Within r2SCAN+SOC, HfZn3Ga3 (space group R-3m) (ε_biax = -1% in the (0001) plane) is found to have a density of electronic states g(E) within roughly 0.2 eV on either side of the Fermi level of 0.245 states/eV per atom, an elastic strain energy of 2.628 meV/atom and an average of the two in-plane principal stresses (tension taken as positive) of -2.449 GPa.

Within SCAN, Ba2Au6SiGe (space group P4mm) (under 8 GPa pressure) (remark: doubtful: the k-mesh, or the interpolation on it, may be too coarse) is found to have a density of electronic states g(E) within roughly 0.2 eV on either side of the Fermi level of 0.399 states/eV per atom.

Within PBEsol, Cu5Al4 (space group I4/mmm) (-3% uniaxial strain along [100], other dimensions held) is found to have a density of electronic states g(E) within roughly 0.2 eV on either side of the Fermi level of 0.310 states/eV per atom, an elastic strain energy of 6.671 meV/atom and an axial stress under uniaxial loading (tensile positive) of -6.087 GPa.

LaYLiAl (space group P4mm) was studied in PBEsol, where its density of electronic states g(E) within roughly 0.2 eV on either side of the Fermi level equals 0.678 states/eV per atom and its mean carrier speed at the Fermi energy equals 2.756 10⁵ m/s.

ZrFe2In (space group P4/mmm) was studied in r2SCAN+SOC, where its density of electronic states g(E) within roughly 0.2 eV on either side of the Fermi level equals 0.908 states/eV per atom, its largest atomic spin magnetic moment equals 2.091 μ_B and its maximum on-site orbital magnetic moment (absolute value) equals 0.100 μ_B.

La4AsPTe2 (space group Pmm2) (ε_biax = -2% in the (001) plane) was studied in optB86b-vdW, where its density of electronic states g(E) within roughly 0.2 eV on either side of the Fermi level equals 0.365 states/eV per atom.

Within PBEsol, MnPt7 (space group I4/mmm) is found to have a density of electronic states g(E) within roughly 0.2 eV on either side of the Fermi level of 1.136 states/eV per atom, a spin polarization P close to the Fermi level of 23.00 % and a largest atomic spin magnetic moment of 3.640 μ_B.

ZnAuSb (space group P63mc) was studied in PBEsol, where its density of electronic states g(E) within roughly 0.2 eV on either side of the Fermi level equals 0.387 states/eV per atom.

Within PBEsol+SOC, Sr2RhFeSn2 (space group P-4m2) (remark: not the ground state) is found to have a density of electronic states g(E) within roughly 0.2 eV on either side of the Fermi level of 1.060 states/eV per atom, a largest atomic spin magnetic moment of 2.270 μ_B and a maximum on-site orbital magnetic moment (absolute value) of 0.082 μ_B.

CoCu3Al6 (space group P3m1) was studied in r2SCAN-L, where its density of electronic states g(E) within roughly 0.2 eV on either side of the Fermi level equals 0.186 states/eV per atom.

Within r2SCAN, Rh (uniaxially strained by +1% along [110]) is found to have a density of electronic states g(E) within roughly 0.2 eV on either side of the Fermi level of 1.276 states/eV per atom, a mean carrier speed at the Fermi energy of 6.248 10⁵ m/s, an elastic strain energy of 1.884 meV/atom and an axial stress under uniaxial loading (tensile positive) of 4.200 GPa.

SrHg2InBi (space group C2/m) ((010) in-plane biaxial strain of +2%, no out-of-plane cell relaxation) was studied in PBEsol (remark: doubtful), where its density of electronic states g(E) within roughly 0.2 eV on either side of the Fermi level equals 0.279 states/eV per atom.

Ni2In5 (space group C2/m) was studied in r2SCAN, where its density of electronic states g(E) within roughly 0.2 eV on either side of the Fermi level equals 0.463 states/eV per atom.

TaZn2 (space group Fd-3m) was studied in WC, where its density of electronic states g(E) within roughly 0.2 eV on either side of the Fermi level equals 0.404 states/eV per atom.

SrCaPt4Sb4 (space group P4mm) (ε_biax = +4.5% in the (001) plane) was studied in PBEsol (remark: doubtful), where its density of electronic states g(E) within roughly 0.2 eV on either side of the Fermi level equals 0.525 states/eV per atom and its elastic strain energy equals 22.61 meV/atom.

Rh5Sn3 (space group Cmmm) was studied in LDA, where its density of electronic states g(E) within roughly 0.2 eV on either side of the Fermi level equals 0.562 states/eV per atom.

Within LDA, H2Hg2O3 (space group P-3m1) (on the lattice of H2Cd2O3) is found to have a density of electronic states g(E) within roughly 0.2 eV on either side of the Fermi level of 0.270 states/eV per atom.

CaCoNi2Ga4 (space group R-3m) (ε_biax = +0.75% in the (10-10) plane) was studied in r2SCAN, where its density of electronic states g(E) within roughly 0.2 eV on either side of the Fermi level equals 0.494 states/eV per atom, its elastic strain energy equals 0.583 meV/atom and its average of the two in-plane principal stresses (tension taken as positive) equals 1.056 GPa.

Fe2Co2Pd3 (space group R3m) ((0001) in-plane biaxial strain of +2.4%, no out-of-plane cell relaxation) was studied in PBEsol, where its density of electronic states g(E) within roughly 0.2 eV on either side of the Fermi level equals 1.057 states/eV per atom, its spin polarization P close to the Fermi level equals -66.49 %, its largest atomic spin magnetic moment equals 2.912 μ_B, its elastic strain energy equals 15.91 meV/atom and its average of the two in-plane principal stresses (tension taken as positive) equals 7.852 GPa.

CaVCrB6 (space group Imm2) was studied in HSE12s, where its density of electronic states g(E) within roughly 0.2 eV on either side of the Fermi level equals 0.301 states/eV per atom.

Within WC, FeCo4Pt (space group F-43m) (same cell size and shape as NbCo4Pt) is found to have a density of electronic states g(E) within roughly 0.2 eV on either side of the Fermi level of 1.323 states/eV per atom, a spin polarization P close to the Fermi level of -79.16 % and a largest atomic spin magnetic moment of 2.914 μ_B.

Within r2SCAN+rVV10, Au2Pd3NiIn2 (space group Amm2) is found to have a density of electronic states g(E) within roughly 0.2 eV on either side of the Fermi level of 0.323 states/eV per atom.

Within WC, Au2Ag6Bi (space group Immm) (remark: doubtful) is found to have a density of electronic states g(E) within roughly 0.2 eV on either side of the Fermi level of 0.264 states/eV per atom.

ZnSnBi2 (space group Fm-3m) was studied in PBEsol+D3, where its density of electronic states g(E) within roughly 0.2 eV on either side of the Fermi level equals 0.618 states/eV per atom and its mean carrier speed at the Fermi energy equals 8.386 10⁵ m/s.